According to GGA-PBEsol, rutile SnO2 [P42/mnm] (+3.6% biaxial strain in the (110) plane) has a lowest optical phonon at the zone centre (negative if imaginary) of 127.4 cm⁻¹, a mean lattice thermal conductivity at 300 K of 21.80 W/(m K), a lattice thermal conductivity across the c axis at 300 K of 19.29 W/(m K), a lattice thermal conductivity along the c axis at 300 K of 26.82 W/(m K) and a mean lattice thermal conductivity at 300 K with a single isotope of each element of 22.52 W/(m K). Measurements on unstrained SnO2 (P42/mnm) find a thermal conductivity of 30.3 W/(m K) (ceramic, 311 K, 98% SnO2, bulk density 6.62 g/cm3). Measurements on unstrained SnO2 (rutile, P42/mnm) find a thermal conductivity of 55 W/(m K) (in the basal plane). Measurements on unstrained SnO2 (tetragonal, P42/mnm) find a thermal conductivity of 51.4 W/(m K) (single crystal, along c, 298 K, laser flash).

At the GGA-PBEsol level, BaAu2SiTe3Se [P1] (under uniaxial strain of +0.8% in the [100] direction) shows a lowest optical phonon at the zone centre (negative if imaginary) of 22.22 cm⁻¹.

At the MACE-MPA-0 (machine-learned potential) level, W2InGaO8 [Imm2] (at 6 GPa) shows a lowest optical phonon at the zone centre (negative if imaginary) of 73.45 cm⁻¹.

At the GGA-PBEsol level, Rb2PtSe2 [Immm] shows a lowest optical phonon at the zone centre (negative if imaginary) of 53.97 cm⁻¹, a mean electronic relative permittivity of 6.109 and a long-wavelength refractive index (mean over directions) of 2.472.

According to BLYP, cubic inverse perovskite Ca3GeO (pressurized to 8 GPa) has a lowest optical phonon at the zone centre (negative if imaginary) of 117.4 cm⁻¹.

At the GGA-PBEsol level, In2MnHgF6 [Fm-3m] shows a lowest optical phonon at the zone centre (negative if imaginary) of -92.02 cm⁻¹.

According to BEEF-vdW, Ir2PtNiAl2 [P4mm] has a lowest optical phonon at the zone centre (negative if imaginary) of 82.31 cm⁻¹.

At the r²SCAN+rVV10 level, Mo2STe3 [P-3m1] ((0001)-plane biaxial strain: -2%) shows a lowest optical phonon at the zone centre (negative if imaginary) of 15.94 cm⁻¹.